Computed values

the Boltzmann equation for a metal (r2SCAN, scaled by Ziman's formula, with PBEsol's spin-orbit correction) gives Hf2Al3 (Fdd2) a phonon-limited resistivity at 77 K from the Ziman formula (r2SCAN, including any spin-orbit correction) of 5.18 micro-ohm cm. the Boltzmann equation for a metal (r2SCAN, scaled by Ziman's formula, with PBEsol's spin-orbit correction) predicts that La4GeTe3 (Cmmm) has a phonon-limited resistivity at 77 K from the Ziman formula (r2SCAN, including any spin-orbit correction) of 7.22 micro-ohm cm. the Boltzmann equation for a metal (r2SCAN, scaled by Ziman's formula, with PBEsol's spin-orbit correction) predicts that Sc3AuN (Imma) has a phonon-limited resistivity at 77 K from the Ziman formula (r2SCAN, including any spin-orbit correction) of 14.80 micro-ohm cm. the Boltzmann equation for a metal (r2SCAN, scaled by Ziman's formula, with PBEsol's spin-orbit correction) gives rock-salt GaTe (Fm-3m) a phonon-limited resistivity at 77 K from the Ziman formula (r2SCAN, including any spin-orbit correction) of 3.74 micro-ohm cm.